According to DFT-HSE06, a substitutional Au impurity at the Mg site (Au_Mg) in MgZnSi2P4 [I-4, tetragonal] (1 in every 5 substituted) (remark: doubtful: it includes the strain energy of another functional's geometry) has a substitution energy E_sub of 2.0 eV.
At the PET-OMAD-S (machine-learned potential) level, a substitutional I impurity at the Se site (I_Se) in ordered ZnS0.2Se0.8 [I-4, tetragonal] (1 in every 16 substituted) shows a substitution energy E_sub of 0.8 eV.
At the MACE-MPA-0 (machine-learned potential) level, Pd substituting for Au (site 2 of 3) in La2Au4Ga3Al [C222] (1 in 12) shows a substitution energy E_sub of -0.3 eV.
According to DFT (LDA), a substitutional Mo impurity at the Zn site (Mo_Zn) in cubic ZnS (1 in every 16 substituted) (remark: doubtful: it includes the strain energy of another functional's geometry) has a substitution energy E_sub of 3.7 eV.